Q: What does r2SCAN give for NiPt3 (I4/mmm)?
A: The average Bader charge of Ni is 0.51 e and the average Bader charge of Pt is -0.17 e.

Task: estimate the r2SCAN result for Pt6AgAuB2 (P6/mmm).
Answer: average Bader charge of Pt -0.26 e, average Bader charge of Ag 0.44 e, average Bader charge of Au 0.04 e and average Bader charge of B 0.54 e

Task: estimate the r²SCAN+rVV10 result for PbCl3 (Pmmn).
Answer: average Bader charge of Pb 1.37 e and average Bader charge of Cl -0.46 e

Q: What does r2SCAN give for AcRuAsH (P4/nmm)?
A: The average Bader charge of Ac is 1.80 e, the average Bader charge of Ru is -0.36 e, the average Bader charge of As is -0.69 e and the average Bader charge of H is -0.75 e.

Q: What does r2SCAN give for Nb5Pd4P4 (I4/m)?
A: The average Bader charge of Nb is 1.10 e, the average Bader charge of Pd is -0.36 e and the average Bader charge of P is -1.02 e.

Q: What does r2SCAN give for LaZn3As3 (R-3)?
A: The average Bader charge of La is 1.68 e, the average Bader charge of Zn is 0.54 e and the average Bader charge of As is -1.10 e.

Task: estimate the r2SCAN result for RaWO4 (I4_1/a).
Answer: average Bader charge of Ra 1.73 e, average Bader charge of W 2.94 e and average Bader charge of O -1.17 e

Task: estimate the r2SCAN result for ordered Ba0.25Sr0.75Al2 (P3m1).
Answer: average Bader charge of Ba 0.95 e, average Bader charge of Sr 1.23 e and average Bader charge of Al -0.58 e

Q: What does r2SCAN give for hcp Pd (P6_3/mmc)?
A: The average Bader charge of Pd is 0.00 e.

Task: estimate the r2SCAN result for MgSn (Amm2).
Answer: average Bader charge of Mg 1.40 e and average Bader charge of Sn -1.40 e

Q: What does r2SCAN give for LiSrAuS2 (P2/c)?
A: The average Bader charge of Li is 0.90 e, the average Bader charge of Sr is 1.55 e, the average Bader charge of Au is -0.14 e and the average Bader charge of S is -1.15 e.

Q: What does r2SCAN give for SrRh2InGe (P4/nmm)?
A: The average Bader charge of Sr is 1.40 e, the average Bader charge of Rh is -0.85 e, the average Bader charge of In is 0.27 e and the average Bader charge of Ge is 0.03 e.

Task: estimate the r2SCAN result for inverse spinel Zn2SnO4 (Imma).
Answer: average Bader charge of Zn 1.34 e, average Bader charge of Sn 2.52 e and average Bader charge of O -1.30 e

Q: What does r2SCAN give for Sc6GeTe2 (Pnma)?
A: The average Bader charge of Sc is 0.96 e, the average Bader charge of Ge is -2.45 e and the average Bader charge of Te is -1.65 e.

Task: estimate the r2SCAN result for NbPd5 (R32).
Answer: average Bader charge of Nb 1.50 e and average Bader charge of Pd -0.30 e

Task: estimate the r2SCAN result for Zr6ZnGa5 (Immm).
Answer: average Bader charge of Zr 1.00 e, average Bader charge of Zn -0.80 e and average Bader charge of Ga -1.04 e

Q: What does r²SCAN+rVV10 give for C28H38Br2Cu2N2P2PtS2 (P-1)?
A: The average Bader charge of N is -1.33 e, the average Bader charge of H is 0.07 e, the average Bader charge of Pt is 0.21 e, the average Bader charge of Cu is 0.59 e, the average Bader charge of C is -0.15 e and the average Bader charge of P is 2.01 e.

Q: What does r²SCAN+rVV10 give for In2Te5 (C2/m)?
A: The average Bader charge of In is 0.80 e and the average Bader charge of Te is -0.32 e.

Task: estimate the r2SCAN result for Y3NiIn3Si2 (P-62m).
Answer: average Bader charge of Y 1.58 e, average Bader charge of Ni -0.90 e, average Bader charge of In -0.25 e and average Bader charge of Si -1.55 e

Task: estimate the r2SCAN result for Ba2CuGe3 (Fmmm).
Answer: average Bader charge of Ba 1.24 e, average Bader charge of Cu -0.28 e and average Bader charge of Ge -0.74 e

Q: What does r2SCAN give for HoNbO4 (C2/c)?
A: The average Bader charge of Ho is 2.27 e, the average Bader charge of Nb is 2.80 e and the average Bader charge of O is -1.27 e.

Task: estimate the r2SCAN result for La6CoAu2 (P2_1/c).
Answer: average Bader charge of La 0.92 e, average Bader charge of Co -1.54 e and average Bader charge of Au -2.00 e

Q: What does r2SCAN give for LiCaRhF6 (P-31c)?
A: The average Bader charge of Li is 0.92 e, the average Bader charge of Ca is 1.71 e, the average Bader charge of Rh is 1.67 e and the average Bader charge of F is -0.72 e.

Task: estimate the r2SCAN result for Mn3RuPt12 (P4/mmm).
Answer: average Bader charge of Mn 1.12 e, average Bader charge of Ru 0.62 e and average Bader charge of Pt -0.33 e